r2SCAN+rVV10 run on amorphous Ge44S23Te22Se11 (remark: a learned potential made the glass) finished: mean Born charge (Ge) = 2.25 e, mean Born charge (S) = -2.01 e, mean Born charge (Se) = -1.87 e, mean Born charge (Te) = -1.54 e
r2SCAN+rVV10 run on HfO2–Nb2O5–La2O3–BaO glass (60.8 mol% HfO2, 13.9 mol% Nb2O5, 12.7 mol% La2O3, 12.7 mol% BaO) (remark: a learned potential made the glass) finished: mean Born charge (Ba) = 2.90 e, mean Born charge (Hf) = 4.90 e, mean Born charge (La) = 4.30 e, mean Born charge (Nb) = 5.39 e, mean Born charge (O) = -2.45 e
r2SCAN+rVV10 run on Te39Ge33Se28 glass (remark: a learned potential made the glass) finished: mean Born charge (Ge) = 2.18 e, mean Born charge (Se) = -1.70 e, mean Born charge (Te) = -0.65 e
r2SCAN+rVV10 run on Al0.9Si0.1ON0.37 glass (remark: a learned potential made the glass) finished: mean Born charge (Al) = 2.72 e, mean Born charge (N) = -2.21 e, mean Born charge (O) = -1.94 e, mean Born charge (Si) = 3.11 e
r2SCAN+rVV10 run on ZrO2-SiO2 glass (molar ratio 83:17) (remark: a learned potential made the glass) finished: mean Born charge (O) = -2.44 e, mean Born charge (Si) = 3.57 e, mean Born charge (Zr) = 5.16 e
r2SCAN+rVV10 run on SnO2–HfO2–SiO2–WO3 glass (54 mol% SnO2, 26 mol% HfO2, 12 mol% SiO2, 8 mol% WO3) (remark: a learned potential made the glass) finished: mean Born charge (Hf) = 4.88 e, mean Born charge (O) = -2.12 e, mean Born charge (Si) = 3.57 e, mean Born charge (Sn) = 4.15 e, mean Born charge (W) = 5.42 e
r2SCAN+rVV10 run on Si0.65Al0.18B0.17O0.5N0.88 glass (remark: a learned potential made the glass) finished: mean Born charge (Al) = 2.83 e, mean Born charge (B) = 2.10 e, mean Born charge (N) = -2.29 e, mean Born charge (O) = -1.94 e, mean Born charge (Si) = 3.26 e
r2SCAN+rVV10 run on Ga2O3/In2O3-doped SnO2 glass (12.3 mol% Ga2O3 and 4.7 mol% In2O3) (remark: a learned potential made the glass) finished: mean Born charge (Ga) = 3.11 e, mean Born charge (In) = 3.38 e, mean Born charge (O) = -2.07 e, mean Born charge (Sn) = 4.12 e
r2SCAN+rVV10 run on ZrO2–Al2O3–Ta2O5 glass (54 mol% ZrO2, 24.8 mol% Al2O3, 21.2 mol% Ta2O5) (remark: a learned potential made the glass) finished: mean Born charge (Al) = 3.08 e, mean Born charge (O) = -2.31 e, mean Born charge (Ta) = 5.69 e, mean Born charge (Zr) = 5.01 e
r2SCAN+rVV10 run on N55Si45 glass (ρ = 3.016 g/cm³) (remark: a learned potential made the glass) finished: mean Born charge (N) = -2.59 e, mean Born charge (Si) = 3.16 e
r2SCAN+rVV10 run on Te37S27Se23Sb13 glass (remark: a learned potential made the glass) finished: mean Born charge (S) = -1.77 e, mean Born charge (Sb) = 3.30 e, mean Born charge (Se) = -1.07 e, mean Born charge (Te) = 0.80 e
r2SCAN+rVV10 run on Se62As38 glass (remark: a learned potential made the glass) finished: mean Born charge (As) = 1.78 e, mean Born charge (Se) = -1.09 e